- C5H9CuNO5 (P-1): r²SCAN+rVV10 C 2p PDOS per atom integrated over occupied states 2.5, occupied C 2p band center relative to the valence band maximum -5.80 eV, O 2p PDOS per atom integrated over occupied states 4.7, occupied O 2p band center relative to the valence band maximum -4.27 eV
- Ti8CuC4 (C2/m): DFT (r2SCAN) 400–700 nm absorption cross section per volume of a sphere in water in the small-particle limit 15 μm²/μm³, 700–1350 nm absorption cross section per volume of a sphere in water in the small-particle limit 6.1 μm²/μm³
- PbTeF6 (P2_1/c): DFT (r2SCAN) compression modulus 25 GPa
- CaPt4Bi (F-43m): DFT (r2SCAN) dip position in the reflection spectrum 560 nm, reflectivity at the dip wavelength 44 %